Simulation summary

Calculations on a defect pair of a S substitutional on C and an O interstitial defect in 4H-SiC (4H polytype, charge 0, on the C site with 4 Si at 1.89 Å, atom: S with 4 Si at 2.07 to 2.27 Å and 1 O at 2.29 Å, part of the defect) with r²SCAN yield a QTAIM atomic charge of S in the ground state of -1.57 e.

Calculations on an additional S atom in a-Ta4N5 (in one cell, at the most stable site, with nearby atoms Ta 2.44, Ta 2.51, Ta 2.59, Ta 2.69, N 2.78, Ta 3.07 Å away) with r²SCAN (remark: a most stable site has a host atom moved to another place, and a lower one may have been missed; a learned potential made the glass) yield a Bader charge on S of -1.15 e, an estimated partial volume per S atom of 11.1 Å3 and a max. host atom displacement (N moves most) of 2.77 angstrom.

Calculations on a defect pair of a Nb substitutional on Mo and an O substitutional on S in molybdenite (MoS2) (space group P63/mmc) (2H polytype, at the measured lattice, charge -1) with r²SCAN yield an average Bader charge of 2 S atoms 4.0 Å from the defect center of -0.64 e and an average Bader charge of 2 Mo atoms 4.1 Å from the defect center of 1.24 e.

Calculations on a defect pair of a S substitutional on As and a vacancy on the In sublattice in CuAu-I ordered InGaAs2 (space group P-4m2) (In and Ga in alternate (001) planes (the real alloy is mostly random), charge -2, atom: S with 2 Ga at 2.39 Å and 1 In at 2.58 Å, part of the defect) with r²SCAN yield a QTAIM atomic charge of S in the ground state of -0.83 e.

With r²SCAN on r²SCAN+rVV10 geometries, we obtain for a surface S atom (bonded to 2 H and Zn; donating an H bond to Cl, donating an H bond to S; level with the adsorbate-free surface's top heavy atom) beside reacted HCl (split into Cl (on Zn) and H (on S)) on zinc-blende ZnS(110) with one H2S per outermost Zn, two thirds intact and one third as SH + H (coverage 0.82 per nm²) (remark: the surface is metastable, as it has a lower form; other products may be lower) an atoms-in-molecules (AIM) charge on S in the ground state of -0.18 e and a Bader charge on core-ionised S, counting the hole's positive charge of -0.19 e.

With r²SCAN, we obtain for a S interstitial defect in TiSi2 (space group Cmcm) (another low site, S next to 2 Si and 3 Ti, host Si displaced off the lattice sites, 1.13 Å from the nearest ideal Si site) a Bader charge on S of -1.52 e and a QTAIM atomic basin volume of S of 16.1 Å3.

With r²SCAN, we obtain for a S interstitial defect in ZrN (space group Fm-3m) (most stable site, S takes a site of N and pushes that atom out, S next to 6 Zr, host N displaced off the lattice sites) a Bader charge on S of -1.56 e and a QTAIM atomic basin volume of S of 18.1 Å3.

With r²SCAN, we obtain for S trapped at a vacancy of C in WC (space group P-6m2) (S next to 6 W and 8 C) a Bader charge on S of -1.06 e and a QTAIM atomic basin volume of S of 12.4 Å3.